DFT results

rev-vdW-DF2 predicts that the reaction H2* + Cl* → HCl* + H* on Si-terminated Mo3Si(110) precovered with 8.9 Cl per nm² (1.35 nm² cell) (remark: not checked against measurements; the layer rearranges into a higher form than its reference, and a lower one may exist) has a reaction energy for separately adsorbed reactants and products of -0.51 eV. r2SCAN with HSE06 band edges predicts that a germanium substitutional on selenium in MgZn3Se4 (space group #215) (an ordered alloy, in the growth that favours it most, with chemical potentials relative to the elements of 0 eV for Ge and -1.7 eV for Se) (remark: not checked against measurements) has a charge-state +3 formation energy (E_F at the VB maximum) of 0.59 eV, a charge-state +2 formation energy (E_F at the VB maximum) of 1.03 eV, a charge-state +1 formation energy (E_F at the VB maximum) of 1.67 eV, a charge-state 0 formation energy (E_F at the VB maximum) of 2.42 eV, a charge-state -1 formation energy (E_F at the VB maximum) of 3.92 eV and a charge-state -2 formation energy (E_F at the VB maximum) of 6.50 eV. r2SCAN+rVV10//rev-vdW-DF2 predicts that the reaction WH2Cp2(g) + 4 H2(g) → W(s) + 5 C2H4(g) (remark: this method missed its lab check, putting depositions too far uphill) has a reaction energy without zero-point or thermal corrections of -0.53 eV, a ΔG at 200 °C with each gas at 1 bar of -0.75 eV, a ΔG at 300 °C with each gas at 1 bar of -0.92 eV and a ΔG at 400 °C with each gas at 1 bar of -1.08 eV. r²SCAN gives Ta on Ga's site in GaAl3P4 (space group P-43m) (an ordered alloy) a r_min(Ta–P), charge state q = +2 of 2.41 Å, a distance of the Ta atom from the lattice site, charge +2 of 0.01 Å, a r_min(Ta–P), charge state q = +1 of 2.44 Å, a distance of the Ta atom from the lattice site, charge +1 of 0.01 Å, a r_min(Ta–P), charge state q = 0 of 2.46 Å and a distance of the Ta atom from the lattice site, charge 0 of 0.01 Å. r2SCAN + defect scattering theory gives the rearranged defect that replaces one Au with N in AuAl (space group #11) (cell with β = 92°) (remark: not checked against measurements; less reliable, as a host atom has left its site) a direction-averaged residual resistivity per atomic percent in the dilute limit of 26.6 μΩ cm per at.%, a specific residual resistivity along the a axis (dilute limit) of 36.8 μΩ cm per at.%, a b-axis residual resistivity per atomic percent in the dilute limit of 27.4 μΩ cm per at.% and a specific residual resistivity along the c axis (dilute limit) of 15.7 μΩ cm per at.%. HSE06 (relaxed in HSE06) gives interstitial Cl in amorphous In2O3 (mean over sites, Fermi level at the conduction band minimum, against ½Cl2) (remark: a learned potential made the glass; not checked against measurements) a ΔE_f (charge -1) of -0.30 eV. PBEsol + Kubo-Greenwood predicts that randomly placed Co atoms on Si sites in Co2Si (space group Pnma) (12.0 per 100 lattice sites, or 36% of the Si sites, begun with parallel moments, atoms at rest, averaged over directions) (remark: may be somewhat high, as the method gives the perfect crystal a resistivity too; unreliable and perhaps mostly an artifact, as the method gives even the perfect crystal a sizable resistivity; the host has few or slow carriers, so it may be off severalfold; functionals differ widely on it; any ferromagnetism of this host is weak, and may not be real) has a residual resistivity ρ_↑ of the spin channel parallel to the initial magnetic moments of 100 μΩ cm and a residual electrical resistivity of the down-spin subband alone (initial moments taken as spin up) of 360 μΩ cm. RPBE//r2SCAN+rVV10 predicts that the reaction 1/2 F2(g) → F(surface) on F-terminated Si(111) (one F per top Si atom) with 1.7 F per nm² additionally adsorbed (1.15 nm² cell) (remark: r2SCAN+rVV10 missed its lab check on metals; a rebuilt layer, which a real surface needn't reach) has a mean energy of reaction for building up this coverage from zero of -2.84 eV. DD-r2SCAN gives a technetium substitutional on zirconium in monoclinic ZrO2 (net spin 2 μB at charge -3 and 1 μB at charge -4, in a metastable form at charge -4) (remark: one charge is never the lowest (negative U); the spin is unsure; from an extrapolated curve; such barriers missed their lab check, and real ones can be far lower) a non-radiative electron-capture barrier by Marcus theory, starting from charge state -3 of 0.23 eV. r2SCAN on HSE06 geometries gives the copper interstitial complexed with a magnesium substitutional on aluminum in corundum (Al2O3) (charge +1, spin 1/2, about C1 symmetry, nucleus: O with 4 Al at 1.93 to 2.07 Å and 1 Cu at 1.95 Å, 1.95 Å from the atom with the most spin) (remark: in a test radical the isotropic part was over 25% off the all-electron value) a ¹⁷O Fermi contact term of -37.5 MHz and a ¹⁷O dipolar hyperfine coupling T (A∥ = a_iso + 2T) of -17.0 MHz. ωB97M-V/SMD//B3LYP-D4 gives the aqueous cleavage of the Si-O bond of Si(OH)3-OSi(OH)2F (a cluster model of SiO2) by HF with H3O⁺ (3 further explicit waters, etchant at 1 mol/L, its parts already together, associative path) (remark: this method missed its lab check; the change with temperature is unreliable; a lower path may exist) a Gibbs energy of activation at 80 °C taken as the largest increase from the reactants or any preceding minimum of 73.1 kJ mol⁻¹ and a log10 of the pseudo-first-order Eyring rate constant per bond in s⁻¹ at 80 °C and 1 mol/L preassociated etchant of 2.1. LAK on r2SCAN geometries predicts that a Ga atom (bonded to 4 O; 3.81 Å from the defect) at an O vacancy holding one H (charge -1; as H on metal; the missing O was bonded to 2 Ga and 1 Zn; nearest metals Ga at 1.5 Å, Ga at 1.7 Å, Zn at 2.1 Å, Zn at 3.2 Å and Zn at 3.4 Å) in amorphous In-Ga-Zn oxide (In:Ga:Zn = 1:1:2) (remark: such values missed their lab check; a learned potential made the glass; metals trap two of the electrons, and in HSE06 such forms are almost never as stable as charge +1) has a C_Q(⁷¹Ga) of -8.4 MHz.